Simulation summary

When the recoil ejection of HfF from the surface of m-HfO2(-111) fluorinated to 18.3 F atoms/nm² (kick along the outward normal to the group HfF as a whole with ligands that it shared with its neighbours, which has 3 Hf-O, 3 Hf-F and 1 F-Hf bonds to the surface and whose Hf lies 2.23 Å below the highest atom, 1.31 nm² cell at 0 K, one trajectory after a recoil of 22.28 eV, the departing fragment being the kicked atoms with any ligands that hung on them, less any that have broken away) is calculated with r2SCAN molecular dynamics, the peak force opposing the fragment's departure is 7.09 eV/Å and the rise of the departing fragment at the peak restoring force is 2.79 angstrom. When the recoil ejection of SiF(NH2) from the surface of β-Si3N4(0001) with 6.0 NH2 and 6.0 NH per nm², then modified (added HF: 0.7 per nm²) (kick along the outward normal to the group SiF(NH2) as a whole, which has 2 Si-N bonds to the surface and whose Si lies 1.57 Å below the highest atom, 1.50 nm² cell at 0 K, one trajectory after a recoil of 13.35 eV, the departing fragment being the kicked atoms with any ligands that hung on them, less any that have broken away) is calculated with r2SCAN molecular dynamics (remark: may be off, as the trajectory didn't conserve energy well), the peak force opposing the fragment's departure is 7.47 eV/Å and the rise of the departing fragment at the peak restoring force is 0.96 angstrom.